α-cristobalite SiO2(101) with 4.9 single silanols per nm², surface O atom (bonded to Si, and to Al of the adsorbate; 0.3 Å below the adsorbate-free surface's top heavy atom) beside the adsorbed product of the step O-AlMe2* + H2O → O-AlMe(OH)* + CH4 (earlier: AlMe3 monomer binds at O-H and loses Me as CH4), coverage 0.61 per nm² / HSE06 ΔSCF on r2SCAN+rVV10 geometries (remark: its lab check passed, but had no case like this; the product may have lower forms) / O 1s core-electron binding energy (CEBE) from the adsorbate-free substrate's vacuum level on a scale anchored to one measured line: 536.74 eV / O 1s CLS relative to the substrate component: -1.21 eV